Computed values

RPBE run on Ni5GeTe2(001) surface (space group No. 139) finished: adsorption energy of O by RPBE = 2.52 eV, adsorption energy of OOH by RPBE = 4.51 eV, adsorption energy of O less that of OOH by RPBE = -1.99 eV
GGA-PBE run on CsAu2Ge2 (space group Cmcm), (001) surface, another cut finished: surface energy = 0.34 J/m²
HSE06 hybrid DFT run on InSI (space group P21/c) finished: calculated band gap = 2.90 eV
VASP (PBEsol) run on WSe2:Nb ([Nb] = 10^19.5 cm⁻³, growth temperature 1100 °C, anion share 0.85) finished: log10 of the holes per cm³ = 19.39, supersaturation = -0.870 eV
r2SCAN+rVV10 run on baddeleyite-type tantalum oxynitride(011) surface finished: surface energy = 2.12 J/m²
r2SCAN meta-GGA run on V5Si3 (space group P63/mcm) finished: density = 5.32 g/cm³, cohesive energy = 5.23 eV/atom [measured: density 5.27 g/cm³ (hexagonal, stabilized by carbon, boron or nitrogen)]
GGA-PBEsol run on La3Cu4Ge4 (space group No. 71) finished: density = 7.41 g/cm³, states at Fermi level = 0.43 per eV per atom
r2SCAN+rVV10 run on YRhSi (space group No. 62) finished: net magnetic moment = 0.00 μB per atom